Compound; Symmetry; Case; Theory; Remark; Lowest eigenvalue of the saddle-point elastic dipole tensor relative to the orientation-averaged ground state (positive for lattice expansion) [eV]; Middle principal value of the elastic dipole difference between the transition state and the orientational average of the ground state, positive for expansion [eV]; Highest principal value of the activation elastic dipole tensor (saddle point minus orientation-averaged ground state, positive for expansion) [eV]
tetragonal ZrSiO4; I41/amd, #141; interstitial In (In_i) diffusion, path: the lowest for long-range travel along one line, charge +1; HSE06; not checked against measurements; -0.8; -0.1; 2.6
rutile GeO2; -; diffusion of the Nb_Ge-V_Ge complex, path: the lowest for long-range travel along one line, charge -3; r2SCAN; "a rival form or path lies close; not checked against measurements"; 2.6; 14.9; 16.9
θ-Al2O3; C2/m, #12; diffusion of the Hf_Al-V_Al complex, path: the lowest for long-range travel along one line, charge -2; HSE06; "a rival form or path lies close; not checked against measurements"; -4.8; 1.6; 5.2
cubic InP; F-43m, #216; interstitial He (He_i) diffusion, path: the lowest for long-range travel, charge 0; r2SCAN; "a rival form or path lies close; this method missed its lab check"; -1.7; 2.5; 2.5